Crystal  Space group  Method  Remark  Result
TiNi6Ge  #123  HSE  -  calculated E_g 0.00 eV
ordered NaInTe0.5S1.5  #5  HSE  -  calculated E_g 2.73 eV
CoGaRhO4  #91  r2SCAN+U  -  heat of formation -1.50 eV/atom
LaTaRu2  #123  r²SCAN  -  spectral width of the hyperbolic regime 0.00 eV; interband ε_2 averaged over 800–2500 nm 38
ZrV4Mo5  #123  r²SCAN  -  number of 4d electrons per zirconium atom in filled states 3.1; centre of gravity of the occupied Zr 4d states with respect to the Fermi energy -1.86 eV; number of 3d electrons per vanadium atom in filled states 3.9; centre of gravity of the occupied V 3d states with respect to the Fermi energy -1.58 eV; number of 4d electrons per molybdenum atom in filled states 5.4; centre of gravity of the occupied Mo 4d states with respect to the Fermi energy -2.04 eV
YSc2HfRh4  #166  r²SCAN  -  ε″ (interband, 3 eV) 7.4; ε″ (interband, 5 eV) 13
Rb3SrNp2O9  P3m1  r2SCAN+U  -  net spin moment with SOC 0.94 μB per formula unit
NaEuTi2O6  #31  r²SCAN  -  calculated direct band gap 0.63 eV
KHTeO3  #2  r²SCAN  -  energy above the hull (EAH) 9 meV per atom; cohesive energy per atom 3.70 eV/atom; calculated density 3.57 g/cm³; formation energy with SOC -1.358 eV/atom
Fr2TaOCl5  #107  r2SCAN+rVV10 shifted to the HSE06 gap  -  static index of refraction (electronic only) 1.79; high-frequency dielectric constant ε_∞ 3.19; refractive index at 589 nm 1.82; Δn (long-wavelength limit) 0.011; optical anisotropy Δn (589 nm) 0.019; Abbe number (ν_d) 32
Mg3NbPd4  #123  r²SCAN  -  ħω_p 5.25 eV; Fermi-surface rms average of v_F 6.43 ×10⁵ m/s; electrical resistivity times electron MFP 12.4 ×10⁻¹⁶ Ω m²; minimum plasma frequency 4.99 eV; largest principal plasma frequency 5.73 eV; best-axis ρλ 11.1 ×10⁻¹⁶ Ω m²
NiTeSe4  #12  r2SCAN+rVV10  -  ħω_p 2.39 eV; Fermi-surface rms average of v_F 3.36 ×10⁵ m/s; electrical resistivity times electron MFP 31.0 ×10⁻¹⁶ Ω m²; minimum plasma frequency 1.94 eV; largest principal plasma frequency 2.82 eV; best-axis ρλ 22.7 ×10⁻¹⁶ Ω m²
Sr2MgZn2  #15  r²SCAN  metallic, and in good metals electrons carry most of the heat  B/G ratio 2.43; longitudinal elastic wave velocity (v_l) 3.49 km/s; S-wave velocity V_S 1.80 km/s; mean acoustic wave velocity 2.01 km/s; Debye temperature θ_D 195 K; lower limit of lattice thermal conductivity 0.42 W m⁻¹ K⁻¹
Y2ZrIn3  #123  r²SCAN  -  Y 4d projected DOS at the Fermi level (states/eV per Y atom) 0.85; Zr 4d projected DOS at the Fermi level (states/eV per Zr atom) 1.23; In 5s projected DOS at the Fermi level (states/eV per In atom) 0.035; In 5p projected DOS at the Fermi level (states/eV per In atom) 0.27
BaYMnSe4  #2  r2SCAN+rVV10  -  DOS-weighted average of E − E_VBM over occupied Se 4p states -2.34 eV
NaAgIrF6  #163  r²SCAN  -  conduction-band effective mass parallel to the ab plane 13 m0; electron effective mass along [001] 16 m0